At the r²SCAN level, Ti6Sn2N (Fm-3m) shows a B0 of 138 GPa. According to r²SCAN+rVV10, a film of AlAs(110) on CdTe(110) has an interfacial work of separation of 0.483 J/m2, a minimum interfacial distance of 2.58 Å and an interface dipole (ID) of 0.132 eV. According to r²SCAN+rVV10 with HSE06 band edges, ZnSe(110)/perovskite CaSnO3(001) has a barrier height for holes going from ZnSe to CaSnO3 of 2.09 eV and a barrier height for electrons going from CaSnO3 to ZnSe of 0.222 eV. At the r²SCAN+rVV10 level, a film of TiAl(101) on BeTe(110) shows a minimum interfacial distance of 2.43 Å and an interface dipole (ID) of 0.203 eV. At the r²SCAN level, RhVO4 (I41md) shows a formation energy from the elements of -1.83 eV/atom. At the r²SCAN with HSE06 band edges level, Be on CdSe(000-1) (remark: this method failed a lab check: a barrier's change between two contacts on one III–V crystal; this method failed a lab check: a barrier's change between two nitrides or other such compounds on Si or Ge) shows an electron barrier height of -0.189 eV and a hole barrier height of 1.60 eV. According to r²SCAN+rVV10 with HSE06 band edges, NaCl(100)/SrF2(110) has a barrier height for holes going from NaCl to SrF2 of 2.62 eV and a barrier height for electrons going from SrF2 to NaCl of 0.239 eV. At the r²SCAN+rVV10 with HSE06 band edges level, P-3m1 MgBr2(0001) on P63/mmc TlInS2(10-14), fit 2 shows a barrier height for holes going from MgBr2 to TlInS2 of -2.82 eV and a barrier height for electrons going from TlInS2 to MgBr2 of 1.86 eV.